DFT results

We ran BEEF-vdW on neutral Co on the Sn site in CoPt9Sn2 in P4/mmm (relative to the pure elements, supercell of 24 atoms) (remark: not the ground state; doubtful: it includes the strain energy of another functional's geometry) and found that its formation energy is 1.19 eV.